Computed values

crystal, symmetry, case, theory, remark, result
amorphous In-Ga-Zn-O (In:Ga:Zn = 1:3:6), -, "O atom (bonded to 2 Ga and 1 Zn at 1.84 to 1.91 Å), defect-free, melt-quenched sample 8", r2SCAN with semicore states, such values missed their lab check; a learned potential made the glass, quadrupole coupling C_Q of ¹⁷O 5.73 MHz
amorphous In-Ga-Zn-O (In:Ga:Zn = 3:2:1), -, "O atom (bonded to 3 In; 3.05 Å from the defect) at interstitial H (charge -1; as a hydroxyl; nearest metals Ga at 2.6 Å, In at 2.7 Å, In at 2.8 Å, In at 3.0 Å and In at 3.4 Å)", HSE06 on r2SCAN geometries, "such values missed their lab check; a learned potential made the glass; it may ionize in a larger cell; metals trap two of the electrons, and in HSE06 such forms are almost never as stable as charge +1", quadrupole coupling C_Q of ¹⁷O 5.78 MHz
CHCHCCCHCHCC* → CCHCCCHCHCC* + H* on Rh(100), -, -, harmonic transition-state theory on optB88-vdW//rev-vdW-DF2, the same calculation in rev-vdW-DF2 missed its lab check on barriers, "log10 of the forward rate constant in s⁻¹ (200 °C) 6.1; log10 of the forward rate constant in s⁻¹ (300 °C) 7.3; log10 of the forward rate constant in s⁻¹ (400 °C) 8.2; log10 of the backward rate constant in s⁻¹ (300 °C, per site at unit coverages) 7.6"
MoH2Cp2 adsorbed on Mo(110) precovered with 11.4 O per nm², -, periodic surface cell of 1.75 square nanometres, optB88-vdW//rev-vdW-DF2, "the same calculation in rev-vdW-DF2 missed its lab check on clean surfaces; an adsorbate's ring lies on the surface, and has nearly left its metal; the layer has a lower arrangement that the search missed", adsorption energy (negative if bound) -2.22 eV
"WO₃(001) (monoclinic phase, bare surface)", -, "etch step ClF3(g) → ClF (on 1 O) + 2 F (each on 1 W) (ClF3 breaking its Cl-F bond), in-plane supercell area: 1.08 nm2", r2SCAN+rVV10, not checked against measurements; the saddle covers only part of the step; the saddle may be that of another motion, activation barrier (from the adsorbed state) 0.67 eV; transition-state energy (relative to the separated reactants) -0.45 eV; reverse barrier 1.48 eV
dissociation of adsorbed SiH₂I₂ into adsorbed SiHI₂ and adsorbed H on Si-terminated MnP-type RhSi(011) (axes b < a < c) precovered with 12.6 Si atoms/nm², -, periodic surface cell of 1.58 square nanometres, r2SCAN+rVV10//rev-vdW-DF2, not checked against measurements; the search may have missed a lower arrangement of the layer, reaction energy (each species adsorbed separately) -0.98 eV
Si at the coincidence interface of Mo(110) with two sheets of graphene, -, "solute coverage of one atom per 1.12 nm², surface unit cells matched 16:22, relative rotation 6.2°, -0.1% and -2.6% strain on graphene", rev-vdW-DF2, "the same calculation in r2SCAN missed its lab check; an idealized interface, with no sites tried inside the graphene", Rice-Wang change in the work of separation per solute atom (negative if embrittling) (solute on the Mo fracture surface) -0.15 eV
gaseous TaOBr, -, name: bromooxotantalum, binary-encounter-Bethe (BEB) theory on G0W0 levels//ωB97X-D3(BJ), not checked against measurements; a ground state's spin is unsure, total electron-impact ionization cross section at 10 eV 0.369 Å²; total electron-impact ionization cross section at 12 eV 0.993 Å²; total electron-impact ionization cross section at 15 eV 2.88 Å²; total electron-impact ionization cross section at 20 eV 5.56 Å²; total electron-impact ionization cross section at 30 eV 8.66 Å²; total electron-impact ionization cross section at 50 eV 10.8 Å²
bixbyite (Ia-3) In₂O₃ with a hydroxylated (111) face carrying bridging OH at an areal density of 3.4 nm⁻², -, "C atom (in C9H21O3Ti; bonded to H, O and 2 C; one of 3 alike) of the adsorbed product of the step O-H* + Ti(OiPr)4 → O-Ti(OiPr)3* + iPrOH, adsorbed at a surface density of 0.56 × 10¹⁴ per cm²", PBEsol ΔSCF on r2SCAN+rVV10 geometries, not checked against measurements; the product may have lower forms, "core-level C 1s binding-energy shift (relative to C bonded to H, O and 2 C in gaseous Ti(OiPr)4) -1.00 eV"
wurtzite gallium mononitride, -, "silicon replacing gallium complexed with scandium replacing gallium, charge +1, C1 symmetry, local vibrational mode: the 6th highest of 7, in a phonon gap", r²SCAN, -, share of the mode's kinetic energy (on the defect's Si) 0.41; share of the mode's kinetic energy (on an N 1.78 Å from the defect's Si) 0.12; share of the mode's kinetic energy (on an N 1.75 Å from the defect's Si) 0.07; share of the mode's kinetic energy (on an N 1.77 Å from the defect's Si) 0.06; share of the mode's kinetic energy (on an N 1.79 Å from the defect's Si) 0.04; angle of the motion from the c axis (for the defect's Si) 89 degrees
cubic indium monophosphide, F4̄3m, "iron replacing indium, charge -1, spin 2, about D2d symmetry, nucleus: In with 4 P at 2.54 to 2.57 Å, 4.13 Å from the atom with the most spin, mean of 8 alike", r2SCAN on HSE06 geometries, -, net spin on the atom (in its Voronoi cell) 0.008 electrons
amorphous In-Ga-Zn oxide (In:Ga:Zn = 2:1:3), -, "Zn atom (bonded to 4 O; 3.14 Å from the defect) at an O vacancy holding one H (charge -1; as H on metal; the missing O was bonded to 2 In and 1 Ga; nearest metals Ga at 2.0 Å, In at 2.4 Å, In at 2.4 Å, Zn at 3.1 Å and Ga at 3.1 Å)", r²SCAN, "such values missed their lab check; a learned potential made the glass; it may ionize in a larger cell; metals trap two of the electrons, and in HSE06 such forms are almost never as stable as charge +1; includes a lasting rearrangement of the glass", quadrupole coupling C_Q of ⁶⁷Zn 19.1 MHz; field-gradient asymmetry η 0.45
zirconium trialuminide (Al₃Zr), I4/mmm, "aluminum-site vacancy complexed with interstitial carbon, vacancy on the 4e Al site, in a hole beside the vacant site, D023 structure", r2SCAN + defect scattering theory, not checked against measurements, residual resistivity in the dilute limit (averaged over directions) 23.9 μΩ cm per at.%; residual resistivity in the dilute limit (along a) 17.7 μΩ cm per at.%; residual resistivity in the dilute limit (along c) 36.3 μΩ cm per at.%
"aminated monoclinic HfO₂(001) (bridging NH₂: 3.8 nm⁻², bridging OH: 3.8 nm⁻²)", -, "surface Hf atom (bonded to 6 O, and to F of the adsorbate; 1.6 Å below the adsorbate-free surface's top heavy atom) beside reacted F2 (split into F (on N) and F (on Hf)), adsorbed at a surface density of 0.95 × 10¹⁴ per cm²", r2SCAN on r2SCAN+rVV10 geometries, "the surface is metastable, as it has a lower form; other products may be lower", "Bader charge of Hf (ground state) 2.66 e; Bader charge of Hf (with the core hole, counting its charge) 2.81 e"
"dimerized Si(100) (2×1) fully covered by OH/H pairs, one per dimer, with the OH groups in line along one side of the row", -, "Hf atom (bonded to 4 N, and to O of the surface) of intact adsorbed Hf(NEtMe)4, adsorbed at a surface density of 0.42 × 10¹⁴ per cm²", HSE06 ΔSCF on r2SCAN+rVV10 geometries, "its lab check passed, but had no case like this; the surface is metastable, as it has a lower form; its calibration, in a metal, may not carry over; at best metastable, as a reacted form is lower; less sure for a transition metal in a compound", "core-level Hf 4f7/2 binding energy (from the vacuum level of the adsorbate-free surface, calibrated to one measured line) 19.94 eV"
4H-carborundum, -, "silicon-on-carbon antisite complexed with magnesium replacing silicon, on the quasi-cubic site of C and the quasi-cubic site of Si, net spin 1 μB at charge -1 and 0 μB at charge -2", DD-r2SCAN, the pair isn't bound at some charges; such values missed their lab check, "relaxation energy (charge -1, from the geometry of charge -2) 0.34 eV; Huang Rhys factor (charge -1, from the geometry of charge -2) 5.1; effective phonon energy (charge -1, along the -1/-2 configuration coordinate) 57 meV; relaxation energy (charge -2, from the geometry of charge -1) 0.34 eV; Huang Rhys factor (charge -2, from the geometry of charge -1) 5.0; effective phonon energy (charge -2, along the -1/-2 configuration coordinate) 58 meV"